{"formula": "UN2", "sg": "#225", "case": "point defect As_{N}, 1 out of 32", "xc": "HSE06", "substitution energy [eV]": 4.83}
{"formula": "Ba3ScHf2O9", "sg": "#164", "case": "point defect V_{Hf}×, 30 atoms per supercell", "xc": "HSE06", "electronic density of states near the Fermi level (within about 0.4 eV) [states/eV per atom]": 0.687}
{"formula": "Bi5SbSe3Te6", "case": "sheet", "xc": "PBEsol", "remark": "doubtful", "electron affinity (EA) [eV]": 4.71}
{"formula": "BaTiO3", "sg": "P21/m", "case": "Sc substituting for Ba, 1 in 6", "xc": "HSE06", "calculated largest gap near EF [eV]": 3.762, "calculated highest occupied to lowest unoccupied eigenvalue gap [eV]": 1.593, "total spin moment ms of the cell [μB]": 1, "maximum local spin moment [μB]": 0.575, "measured": "undoped BaTiO3 (perovskite, P4mm): band gap = 3.3 eV (approximate)"}
{"formula": "Ti2NiPtAl10", "sg": "#139", "xc": "HSEsol", "volume [Å3/atom]": 15.5}
{"formula": "GaAl6NP6", "sg": "Cm", "case": "As substituting for P (site 5 of 6), 1 in 18", "xc": "PBEsol", "calculated largest gap near EF [eV]": 0.806, "calculated highest occupied to lowest unoccupied eigenvalue gap [eV]": 0.806}
{"formula": "WP2", "sg": "#36", "xc": "r²SCAN", "electronic density of states near the Fermi level (within about 0.4 eV) [states/eV per atom]": 0.169}
{"formula": "Ti4NiCu", "sg": "#123", "xc": "EAM (force field)", "remark": "doubtful: it relaxed to a cell whose proportions differ from the given one's by over 8%", "bulk modulus [GPa]": 114}
{"formula": "TiW4", "sg": "#87", "case": "(101) surface, film thickness 8.6 Å", "xc": "HSE06", "calculated band gap [eV]": 0.00}
{"formula": "Ga2Te3", "sg": "I41md", "case": "As substituting for Te (2-fold site), 1 in 18", "xc": "r²SCAN", "total spin moment ms of the cell [μB]": 1, "maximum local spin moment [μB]": 0.435}
{"formula": "Ba2SrPd9", "sg": "C2/m", "case": "neutral Ba vacancy, 36-atom cell", "xc": "r2SCAN+SOC", "remark": "doubtful: the average over energy may be far from the value at the Fermi level itself, and can even change the other way", "electronic density of states near the Fermi level (within about 0.4 eV) [states/eV per atom]": 0.721}
{"formula": "Mn2Ga2Si", "sg": "#164", "case": "(10-10) surface, film thickness 10.4 Å", "xc": "r2SCAN+rVV10", "specific surface energy [J/m²]": 1.71}